## Na3H2F [I4/mmm]
AFQMC results
cohesive energy: 2.686 eV/atom

## TaAu₂Cu [P4mm, No. 99]
MS2 results
density of states within about 0.2 eV of the Fermi level: 0.628 states/eV per atom

## Cd₂GaBiO₆ [R3, No. 146]
DFT-PBEsol results
calculated band gap: 0.00 eV

## InGaAlBN4 [I-4]
PBE0 results
calculated smallest direct gap: 3.859 eV

## Al₃BN₂P₂ [P-4m2, No. 115]
TASK results
remark: doubtful
mean electron effective mass: 0.36 m_e

## SrGe3Si [I4mm]
DFT-PBEsol results
remark: without LO-TO splitting
highest zone-center phonon frequency: 275 cm-1

## Zr₂InN [P6₃/mmc, No. 194], biaxial ε∥ = +1.5%, (0001) plane
DFT-HSE06 results
calculated band gap: 0.00 eV

## KB₃S₅ [P1, No. 1], -2.4% [010] uniaxial strain
DFT-HSE06 results
remark: without LO-TO splitting
highest zone-center phonon frequency: 996 cm-1

## CsRbAgSb [Ama2, No. 40]
PET-OMAD-S (machine-learned potential) results
shear modulus (Hill average): 8.77 GPa
Young's modulus (Hill average): 22.12 GPa
Poisson's ratio (Hill average): 0.261
longitudinal speed of sound in a polycrystal: 2.366 km/s
transverse speed of sound in a polycrystal: 1.346 km/s
elastic Debye temperature: 132.0 K

## RbLuO₂ [P6₃/mmc, No. 194]
DFT-PBEsol results
calculated band gap: 3.44 eV

## RbKAuP [P2₁/m, No. 11]
r²SCAN+D4 results
mean electron effective mass: 0.33 m_e

## CuAgHgSnSe₂Te₂ [C2, No. 5], (010) plane strained biaxially by +1.6%, remaining dimensions unchanged
DFT (LDA) results
density of states within about 0.2 eV of the Fermi level: 0.120 states/eV per atom

## Mo₃S₄SeTe [Cm, No. 8], pressure: 6 GPa
r²SCAN+D3(BJ) results
calculated smallest direct gap: 1.270 eV

## Zr₃Nb₂MoN₆ [P3m1, No. 156]
DFT-r2SCAN results
remark: doubtful
phonon-limited resistivity at 300 K: 150.7 μΩ cm

## Cd₂Y₆Ga₃Si [I4mm, No. 107]
SevenNet-l3i5 (machine-learned potential) results
shear modulus (Hill average): 14.63 GPa
Young's modulus (Hill average): 40.74 GPa
elastic constant C11: 91.02 GPa
elastic constant C12: 37.66 GPa
elastic constant C13: 60.00 GPa
elastic constant C33: 70.33 GPa

## BaGe₂Sn₃ [P6/mmm, No. 191]
WC results
remark: doubtful: it includes the strain energy of another functional's geometry
formation energy: -0.20 eV/atom

## YAgSSe [Cmm2, No. 35]
BEEF-vdW results
formation energy: -1.32 eV/atom

## CsInSe₂ [I-4m2, No. 119]
MACE-MPA-0 (machine-learned potential) results
shear modulus (Hill average): 11.31 GPa
Young's modulus (Hill average): 29.25 GPa
elastic constant C11: 47.63 GPa
elastic constant C12: 8.01 GPa
elastic constant C13: 15.55 GPa
elastic constant C33: 38.98 GPa

## CdAu2Sn [Fm-3m]
DFT-PBEsol results
lowest optical phonon at the zone centre (negative if imaginary): 60.94 cm⁻¹

## KPbSb [P4/nmm, No. 129]
DFT-HSE06 results
calculated band gap: 0.00 eV

## Be₂HgSSe₂ [Cmc2₁, No. 36]
DFT-PBEsol results
volume: 19.0 Å³/atom

## LaAg₂Sn₂ [I4/mmm, No. 139]
DFT-r2SCAN results
formation energy: -0.48 eV/atom

## Ag2HgSnS2Te2 [Fmm2]
MACE-MPA-0+D3(BJ) (machine-learned potential) results
highest zone-centre vibration of the computed cell: 282.6 cm⁻¹

## Cs₃InCl₆ [R-3, No. 148]
Hartree-Fock results
bulk modulus: 12 GPa